When La2ScAlO6 (R-3) is calculated with DFT (LDA), the density is 6.372 g/cm³, the mean distance to the nearest neighbour is 2.008 Å, the lattice constant a is 5.513 Å, the lattice constant c is 13.24 Å and the mean distance from the Sc site to its 6 nearest neighbours is 2.049 Å.

When rhombohedral B₆N₅Sb (R32, No. 155) is calculated with rev-vdW-DF2, the density is 3.089 g/cm³, the mean distance to the nearest neighbour is 1.548 Å, the lattice constant a is 4.739 Å, the lattice constant c is 21.28 Å and the mean distance from the Sb site to its 3 nearest neighbours is 1.966 Å.

When rhombohedral Au₂Cl₃ (R-3c, No. 167) is calculated with DFT (LDA), the density is 7.764 g/cm³, the mean distance to the nearest neighbour is 2.568 Å, the lattice constant a is 6.614 Å, the lattice constant c is 16.95 Å and the mean distance from the Au site to its 6 nearest neighbours is 2.619 Å.

When TaZrN2 (P-6m2) is calculated with DFT-PBE, the density is 10.73 g/cm³, the mean distance to the nearest neighbour is 2.254 Å, the lattice constant a is 3.032 Å, the lattice constant c is 5.839 Å and the mean distance from the Zr site to its 6 nearest neighbours is 2.331 Å.

We ran DFT (LDA) on cubic germanium oxide (P2₁3, No. 198) and found that its density is 3.817 g/cm³. In the lab, GeO2 (phase not stated) shows a density of 4.25 g/cm³.

We ran DFT-PBE on B20 manganese silicide (-1.5% biaxial strain in the (001) plane) and found that its density is 6.065 g/cm³, its mean distance to the nearest neighbour is 2.274 Å, its shortest distance from Si to its first shell of neighbours is 2.274 Å, its longest distance from Si to its first shell of neighbours is 2.809 Å and its strain normal to the (001) plane is 0.913 %. As measured, unstrained MnSi (cubic, P213) has a density of 5.98 g/cm³.

When Zr3HfO8 (P-4m2) is calculated with DFT-PBEsol, the density is 7.285 g/cm³, the mean distance to the nearest neighbour is 2.072 Å, the lattice constant a is 3.578 Å, the lattice constant c is 10.33 Å and the mean distance from the Hf site to its 4 nearest neighbours is 2.064 Å.

When tetragonal scandium orthotantalate (I4₁md, No. 109) is calculated with DFT-r2SCAN, the density is 6.719 g/cm³, the mean distance to the nearest neighbour is 1.983 Å, the lattice constant a is 6.742 Å, the lattice constant c is 6.305 Å and the mean distance from the Sc site to its 6 nearest neighbours is 2.108 Å.

When cubic niobium stannide (Pm-3m, No. 221) is calculated with DFT-PBEsol, the density is 9.102 g/cm³, the mean distance to the nearest neighbour is 2.949 Å, the lattice constant a is 4.170 Å and the mean distance from the Sn site to its 12 nearest neighbours is 2.949 Å. Experimentally, Nb3Sn (Pm-3n) has a density of 8.92 g/cm³.

We ran DFT-PBE on ZrTiSe4 (P-4m2) and found that its density is 5.482 g/cm³, its mean distance to the nearest neighbour is 2.641 Å, its lattice constant a is 4.562 Å, its lattice constant c is 6.621 Å and its mean distance from the Se site to its 2 nearest neighbours is 2.641 Å.

When Sn3N4 (Fd-3m) (at 20 GPa) is calculated with DFT-PBEsol, the density is 8.149 g/cm³, the mean distance to the nearest neighbour is 2.049 Å and the shortest distance from Sn to another atom is 2.021 Å. Experiment gives Sn3N4 (γ, spinel, Fd-3m) at ambient pressure a density of 7.42 g/cm³.

We ran DFT-PBE on tetragonal F₂HIn (P4/mmm, No. 123) and found that its density is 3.779 g/cm³, its mean distance to the nearest neighbour is 1.995 Å, its lattice constant a is 4.267 Å, its lattice constant c is 3.712 Å and its mean distance from the In site to its 6 nearest neighbours is 2.041 Å.